Relaxed structures from a DFT study of the reaction Zn(C2H5)2(g) + H* → ZnC2H5* + C2H6(g) (exchange with a surface group; the molecule's C atom bonds to the surface group's H atom, and the rest of the molecule stays on the surface) at a surface N adatom on H-covered GaN(0001)-2×2 with N adatoms

They can include metastable forms and reference structures, such as a clean host or a free molecule. Learned potentials proposed many of the starting structures, and made any amorphous part.

A slab (B3C4F9Ga48H25N51Zn), relaxed in r2SCAN+rVV10 with the first 45 atoms held:
141
Lattice="11.0051 0 0 -5.5026 9.5307 0 0 0 30" pbc="T T F"
F 3.091 1.156 6
F 8.459 2.099 6
F -0.544 3.099 6
F -2.412 4.332 6
F 2.956 5.276 6
F 4.958 6.276 6
F 3.091 7.509 6
F -2.546 8.453 6
F -0.544 9.453 6
B 3.668 0 6.457
B -1.834 3.177 6.457
B 3.668 6.354 6.457
H 9.171 0 6.987
H 0.917 1.588 6.987
H 6.42 1.588 6.987
H 3.668 3.177 6.987
H 0.917 4.765 6.987
H 6.42 4.765 6.987
H -1.834 6.354 6.987
H -4.585 7.942 6.987
H 0.917 7.942 6.987
N 3.668 0 7.997
N 9.171 0 7.997
N 0.917 1.588 7.997
N 6.42 1.588 7.997
N -1.834 3.177 7.997
N 3.668 3.177 7.997
N 0.917 4.765 7.997
N 6.42 4.765 7.997
N -1.834 6.354 7.997
N 3.668 6.354 7.997
N -4.585 7.942 7.997
N 0.917 7.942 7.997
Ga 1.834 0 8.635
Ga 7.337 0 8.635
Ga -0.917 1.588 8.635
Ga 4.586 1.588 8.635
Ga 1.834 3.177 8.635
Ga 7.337 3.177 8.635
Ga -0.917 4.765 8.635
Ga 4.585 4.765 8.635
Ga -3.668 6.354 8.635
Ga 1.834 6.354 8.635
Ga -0.917 7.942 8.635
Ga 4.585 7.942 8.635
N 7.347 0.009 10.563
N -0.915 1.587 10.584
N 4.585 1.6 10.574
N 1.845 3.185 10.574
N 7.333 3.18 10.58
N -0.909 4.768 10.572
N 4.575 4.754 10.582
N 1.836 6.338 10.585
N 7.333 6.357 10.575
N -0.928 7.931 10.571
N 4.589 7.942 10.572
N -3.68 9.529 10.58
Ga 3.669 0.009 11.206
Ga 0.925 1.601 11.218
Ga 6.41 1.594 11.223
Ga -1.83 3.189 11.223
Ga 0.907 4.754 11.25
Ga 6.402 4.764 11.218
Ga -1.833 6.335 11.229
Ga 3.683 6.356 11.233
Ga 0.916 7.941 11.172
Ga 6.406 7.946 11.24
Ga 3.686 9.521 11.23
Ga 3.673 3.171 11.267
N 3.671 0.009 13.149
N 0.936 1.623 13.141
N 6.383 4.768 13.141
N 0.914 7.951 13.076
N 6.412 1.59 13.158
N -1.828 3.202 13.183
N 3.681 3.154 13.229
N 0.896 4.749 13.208
N -1.836 6.318 13.176
N 3.693 6.365 13.199
N 6.396 7.949 13.192
N 3.7 9.513 13.177
Ga 1.822 6.378 13.73
Ga -0.909 7.933 13.728
Ga 1.839 9.517 13.733
Ga 1.827 0.027 13.771
Ga -0.892 1.6 13.773
Ga 7.32 3.198 13.771
Ga 7.315 6.337 13.779
Ga 4.605 1.553 13.896
Ga 1.847 3.178 13.881
Ga -0.922 4.764 13.926
Ga 4.578 4.757 13.876
Ga 4.588 7.944 13.927
N 1.796 6.422 15.608
N -0.892 7.905 15.623
N 1.854 9.489 15.626
N 1.81 0.063 15.678
N -0.861 1.613 15.675
N 7.297 3.23 15.677
N 7.289 6.318 15.678
N 1.872 3.195 15.836
N 4.552 4.742 15.833
N 4.654 1.471 15.917
N -0.929 4.769 16.107
N 4.589 7.954 16.107
Ga 0.897 7.976 16.325
Ga 9.108 0.152 16.429
Ga 6.601 1.562 16.378
Ga 9.076 3.04 16.441
Ga -1.933 6.485 16.429
Ga -4.418 7.957 16.442
Ga -1.901 9.362 16.378
Ga 0.915 1.607 16.453
Ga 1.061 4.845 16.459
Ga 6.404 4.776 16.453
Ga 3.529 6.268 16.458
Ga 3.716 3.096 16.56
N 8.248 1.573 17.635
N -2.733 7.942 17.637
H 0.858 8.039 17.911
H 0.846 1.519 18.027
H 6.514 4.789 18.027
N 2.289 5.56 18
H 1.786 6.436 18.181
C 3.822 2.92 18.554
H 8.226 1.565 18.651
H -2.72 7.954 18.653
H 5.586 1.66 18.829
H 4.065 0.768 18.853
H 2.781 2.909 18.912
H 4.33 3.828 18.909
C 4.539 1.711 19.145
Zn 2.602 4.94 19.732
H 4.547 1.732 20.24
H 2.315 2.378 21.378
C 2.738 4.515 21.602
H 0.912 3.333 21.824
H 3.804 4.408 21.83
C 1.988 3.232 21.977
H 2.382 5.354 22.207
H 2.142 2.966 23.027

A slab (B3C4F9Ga48H25N51Zn), relaxed in r2SCAN+rVV10 with the first 45 atoms held:
141
Lattice="11.0051 0 0 -5.5026 9.5307 0 0 0 30" pbc="T T F"
F 3.091 1.156 6
F 8.459 2.099 6
F -0.544 3.099 6
F -2.412 4.332 6
F 2.956 5.276 6
F 4.958 6.276 6
F 3.091 7.509 6
F -2.546 8.453 6
F -0.544 9.453 6
B 3.668 0 6.457
B -1.834 3.177 6.457
B 3.668 6.354 6.457
H 9.171 0 6.987
H 0.917 1.588 6.987
H 6.42 1.588 6.987
H 3.668 3.177 6.987
H 0.917 4.765 6.987
H 6.42 4.765 6.987
H -1.834 6.354 6.987
H -4.585 7.942 6.987
H 0.917 7.942 6.987
N 3.668 0 7.997
N 9.171 0 7.997
N 0.917 1.588 7.997
N 6.42 1.588 7.997
N -1.834 3.177 7.997
N 3.668 3.177 7.997
N 0.917 4.765 7.997
N 6.42 4.765 7.997
N -1.834 6.354 7.997
N 3.668 6.354 7.997
N -4.585 7.942 7.997
N 0.917 7.942 7.997
Ga 1.834 0 8.635
Ga 7.337 0 8.635
Ga -0.917 1.588 8.635
Ga 4.586 1.588 8.635
Ga 1.834 3.177 8.635
Ga 7.337 3.177 8.635
Ga -0.917 4.765 8.635
Ga 4.585 4.765 8.635
Ga -3.668 6.354 8.635
Ga 1.834 6.354 8.635
Ga -0.917 7.942 8.635
Ga 4.585 7.942 8.635
N 7.346 0.009 10.562
N -0.916 1.588 10.584
N 4.586 1.6 10.574
N 1.845 3.185 10.573
N 7.332 3.181 10.58
N -0.909 4.769 10.572
N 4.575 4.754 10.583
N 1.837 6.338 10.586
N 7.333 6.356 10.576
N -0.928 7.932 10.571
N 4.589 7.941 10.573
N -3.679 9.529 10.58
Ga 3.669 0.009 11.207
Ga 0.925 1.601 11.215
Ga 6.411 1.594 11.224
Ga -1.832 3.191 11.221
Ga 0.907 4.754 11.249
Ga 6.401 4.764 11.22
Ga -1.832 6.336 11.23
Ga 3.683 6.354 11.236
Ga 0.916 7.941 11.172
Ga 6.407 7.946 11.24
Ga 3.684 9.52 11.226
Ga 3.673 3.17 11.267
N 0.935 1.622 13.138
N 6.381 4.769 13.145
N 0.913 7.951 13.076
N 3.672 0.01 13.15
N 6.415 1.592 13.16
N -1.83 3.207 13.179
N 3.679 3.15 13.229
N 0.897 4.748 13.207
N -1.835 6.318 13.178
N 3.694 6.363 13.205
N 6.4 7.951 13.191
N 3.697 9.512 13.171
Ga 1.82 6.378 13.729
Ga -0.908 7.935 13.73
Ga 1.839 9.517 13.735
Ga 1.829 0.03 13.772
Ga -0.897 1.601 13.76
Ga 7.322 3.201 13.775
Ga 7.316 6.338 13.78
Ga 4.608 1.553 13.899
Ga 1.845 3.175 13.882
Ga 4.574 4.748 13.882
Ga -0.921 4.764 13.926
Ga 4.591 7.948 13.923
N 1.793 6.422 15.608
N -0.891 7.907 15.625
N 1.854 9.486 15.63
N 1.814 0.071 15.679
N -0.874 1.617 15.654
N 7.3 3.238 15.684
N 7.291 6.321 15.681
N 1.864 3.189 15.84
N 4.542 4.727 15.843
N 4.663 1.475 15.915
N -0.92 4.773 16.118
N 4.598 7.963 16.089
Ga 0.897 7.974 16.332
Ga 9.111 0.156 16.422
Ga 0.892 1.605 16.447
Ga 6.607 1.566 16.377
Ga 9.082 3.043 16.444
Ga 6.398 4.78 16.449
Ga 3.541 6.287 16.436
Ga -1.929 6.489 16.433
Ga -4.412 7.964 16.438
Ga -1.896 9.369 16.38
Ga 1.077 4.844 16.453
Ga 3.698 3.085 16.589
N 8.26 1.575 17.632
N -2.729 7.951 17.639
H 0.861 8.022 17.918
H 0.742 1.501 18.01
H 6.471 4.826 18.026
N 2.413 5.577 17.989
H 1.888 6.419 18.252
H 3.054 1.567 18.43
C 3.625 2.503 18.519
H 8.234 1.568 18.647
H 5.488 1.401 18.72
H -2.716 7.964 18.655
C 4.937 2.195 19.237
H 2.95 3.09 19.159
H 5.604 3.058 19.3
Zn 3.361 5.141 19.525
H 4.772 1.826 20.254
H 6.367 5.244 20.401
H 5.662 6.775 20.889
C 5.719 5.714 21.143
C 4.332 5.064 21.181
H 4.412 4.015 21.478
H 3.712 5.549 21.943
H 6.222 5.64 22.113

A slab (B3C4F9Ga48H25N51Zn), relaxed in r2SCAN+rVV10 with the first 45 atoms held:
141
Lattice="11.0051 0 0 -5.5026 9.5307 0 0 0 30" pbc="T T F"
F 3.091 1.156 6
F 8.459 2.099 6
F -0.544 3.099 6
F -2.412 4.332 6
F 2.956 5.276 6
F 4.958 6.276 6
F 3.091 7.509 6
F -2.546 8.453 6
F -0.544 9.453 6
B 3.668 0 6.457
B -1.834 3.177 6.457
B 3.668 6.354 6.457
H 9.171 0 6.987
H 0.917 1.588 6.987
H 6.42 1.588 6.987
H 3.668 3.177 6.987
H 0.917 4.765 6.987
H 6.42 4.765 6.987
H -1.834 6.354 6.987
H -4.585 7.942 6.987
H 0.917 7.942 6.987
N 3.668 0 7.997
N 9.171 0 7.997
N 0.917 1.588 7.997
N 6.42 1.588 7.997
N -1.834 3.177 7.997
N 3.668 3.177 7.997
N 0.917 4.765 7.997
N 6.42 4.765 7.997
N -1.834 6.354 7.997
N 3.668 6.354 7.997
N -4.585 7.942 7.997
N 0.917 7.942 7.997
Ga 1.834 0 8.635
Ga 7.337 0 8.635
Ga -0.917 1.588 8.635
Ga 4.586 1.588 8.635
Ga 1.834 3.177 8.635
Ga 7.337 3.177 8.635
Ga -0.917 4.765 8.635
Ga 4.585 4.765 8.635
Ga -3.668 6.354 8.635
Ga 1.834 6.354 8.635
Ga -0.917 7.942 8.635
Ga 4.585 7.942 8.635
N 7.346 0.01 10.562
N -0.916 1.588 10.584
N 4.586 1.6 10.574
N 1.845 3.185 10.573
N 7.332 3.181 10.58
N -0.909 4.769 10.572
N 4.575 4.754 10.583
N 1.837 6.338 10.586
N 7.333 6.356 10.576
N -0.928 7.931 10.571
N 4.589 7.941 10.573
N -3.679 9.529 10.579
Ga 3.669 0.009 11.207
Ga 0.925 1.601 11.215
Ga 6.411 1.595 11.224
Ga -1.832 3.191 11.221
Ga 0.907 4.754 11.249
Ga 6.402 4.764 11.221
Ga -1.832 6.335 11.231
Ga 3.683 6.354 11.236
Ga 0.916 7.942 11.172
Ga 6.408 7.946 11.24
Ga 3.684 9.52 11.226
Ga 3.673 3.17 11.267
N 3.672 0.01 13.15
N 0.935 1.623 13.138
N 6.381 4.769 13.146
N 0.913 7.952 13.076
N 6.416 1.592 13.16
N -1.831 3.207 13.18
N 3.679 3.15 13.228
N 0.897 4.747 13.207
N -1.836 6.318 13.179
N 3.694 6.363 13.205
N 6.4 7.95 13.191
N 3.697 9.512 13.171
Ga 1.819 6.378 13.728
Ga -0.908 7.935 13.73
Ga 1.839 9.517 13.736
Ga 1.829 0.03 13.771
Ga -0.897 1.601 13.76
Ga 7.321 3.201 13.776
Ga 7.316 6.338 13.781
Ga 4.608 1.553 13.899
Ga 1.846 3.175 13.882
Ga 4.574 4.748 13.882
Ga -0.92 4.764 13.927
Ga 4.591 7.948 13.922
N 1.792 6.422 15.607
N -0.89 7.907 15.625
N 1.854 9.486 15.63
N 1.814 0.071 15.678
N -0.875 1.617 15.653
N 7.3 3.239 15.686
N 7.29 6.32 15.683
N 1.865 3.189 15.84
N 4.543 4.727 15.844
N 4.664 1.475 15.912
N -0.919 4.773 16.119
N 4.598 7.964 16.087
Ga 0.897 7.973 16.334
Ga 9.111 0.156 16.422
Ga 0.891 1.605 16.446
Ga 6.607 1.566 16.379
Ga 9.082 3.043 16.444
Ga 3.54 6.289 16.434
Ga -1.928 6.489 16.433
Ga -4.412 7.965 16.438
Ga -1.895 9.37 16.378
Ga 1.08 4.844 16.455
Ga 6.397 4.781 16.453
Ga 3.699 3.083 16.588
N 8.26 1.574 17.632
N -2.728 7.953 17.638
H 0.861 8.019 17.92
H 0.738 1.499 18.009
H 6.464 4.827 18.033
N 2.42 5.571 17.986
H 1.899 6.407 18.272
H 3.019 1.58 18.426
C 3.634 2.487 18.517
H 8.231 1.564 18.648
H 5.415 1.253 18.7
H -2.713 7.97 18.654
C 4.947 2.108 19.202
H 5.677 2.92 19.205
H 2.998 3.086 19.187
Zn 3.436 5.114 19.474
H 4.795 1.796 20.24
H 5.5 4.709 20.779
C 4.498 5.035 21.073
H 5.02 7.15 21.241
H 4.095 4.241 21.711
C 4.575 6.355 21.845
H 3.59 6.705 22.16
H 5.186 6.259 22.748

A slab (B3C2F9Ga48H19N51Zn), relaxed in r2SCAN+rVV10 with the first 45 atoms held:
133
Lattice="11.0051 0 0 -5.5026 9.5307 0 0 0 30" pbc="T T F"
F 3.091 1.156 6
F 8.459 2.099 6
F -0.544 3.099 6
F -2.412 4.332 6
F 2.956 5.276 6
F 4.958 6.276 6
F 3.091 7.509 6
F -2.546 8.453 6
F -0.544 9.453 6
B 3.668 0 6.457
B -1.834 3.177 6.457
B 3.668 6.354 6.457
H 9.171 0 6.987
H 0.917 1.588 6.987
H 6.42 1.588 6.987
H 3.668 3.177 6.987
H 0.917 4.765 6.987
H 6.42 4.765 6.987
H -1.834 6.354 6.987
H -4.585 7.942 6.987
H 0.917 7.942 6.987
N 3.668 0 7.997
N 9.171 0 7.997
N 0.917 1.588 7.997
N 6.42 1.588 7.997
N -1.834 3.177 7.997
N 3.668 3.177 7.997
N 0.917 4.765 7.997
N 6.42 4.765 7.997
N -1.834 6.354 7.997
N 3.668 6.354 7.997
N -4.585 7.942 7.997
N 0.917 7.942 7.997
Ga 1.834 0 8.635
Ga 7.337 0 8.635
Ga -0.917 1.588 8.635
Ga 4.586 1.588 8.635
Ga 1.834 3.177 8.635
Ga 7.337 3.177 8.635
Ga -0.917 4.765 8.635
Ga 4.585 4.765 8.635
Ga -3.668 6.354 8.635
Ga 1.834 6.354 8.635
Ga -0.917 7.942 8.635
Ga 4.585 7.942 8.635
N 7.341 0.008 10.572
N 4.588 1.594 10.572
N 10.081 1.582 10.58
N 1.839 3.185 10.572
N 7.335 3.168 10.58
N -0.914 4.771 10.572
N 4.579 4.759 10.58
N 1.832 6.345 10.58
N -3.664 6.362 10.572
N -0.924 7.936 10.58
N 4.588 7.948 10.572
N -3.67 9.521 10.58
Ga 3.674 0.011 11.225
Ga 0.916 1.586 11.196
Ga 6.406 1.589 11.242
Ga -1.828 3.187 11.225
Ga 3.676 3.166 11.241
Ga 0.903 4.766 11.241
Ga 6.419 4.764 11.197
Ga -1.826 6.343 11.241
Ga 3.675 6.365 11.224
Ga 0.916 7.941 11.197
Ga 6.406 7.943 11.242
Ga 3.676 9.519 11.242
N 0.917 1.589 13.107
N 6.422 4.767 13.108
N 0.917 7.945 13.108
N 3.681 0.023 13.184
N 6.395 1.588 13.193
N -1.82 3.199 13.184
N 3.681 3.155 13.192
N 0.892 4.765 13.192
N -1.822 6.332 13.192
N 3.682 6.377 13.183
N 6.395 7.941 13.193
N 3.68 9.509 13.193
Ga 1.826 0.017 13.777
Ga -0.898 1.59 13.777
Ga 1.824 3.159 13.777
Ga 7.33 3.194 13.776
Ga 4.606 4.768 13.775
Ga 7.328 6.337 13.782
Ga 1.826 6.373 13.774
Ga -0.898 7.945 13.777
Ga 1.824 9.514 13.782
Ga 4.585 1.588 13.934
Ga -0.918 4.764 13.934
Ga 4.585 7.941 13.935
N 1.812 0.037 15.679
N -0.874 1.588 15.679
N 1.809 3.133 15.677
N 7.318 3.215 15.678
N 4.636 4.767 15.676
N 7.317 6.316 15.682
N 1.81 6.399 15.676
N -0.874 7.946 15.678
N 1.811 9.495 15.683
N 4.585 1.592 16.116
N -0.915 4.766 16.115
N 4.585 7.941 16.117
Ga 9.088 0.144 16.449
Ga 0.916 1.586 16.416
Ga 6.586 1.592 16.448
Ga 9.09 3.034 16.448
Ga 3.581 3.33 16.443
Ga 1.092 4.766 16.44
Ga 6.423 4.765 16.417
Ga 3.581 6.203 16.447
Ga -1.915 6.5 16.448
Ga -4.42 7.942 16.449
Ga 0.915 7.944 16.418
Ga -1.917 9.39 16.448
N 8.255 1.591 17.664
N 2.751 4.767 17.673
N -2.75 7.944 17.664
H 0.922 1.597 17.995
H 6.416 4.761 17.995
H 0.917 7.932 17.996
H 8.256 1.593 18.68
H -2.75 7.943 18.68
Zn 2.69 4.686 19.481
C 2.596 4.539 21.388
H 2.075 2.416 21.491
H 0.686 3.486 21.557
H 3.617 4.431 21.768
H 2.224 5.486 21.791
C 1.724 3.376 21.876
H 1.722 3.305 22.968
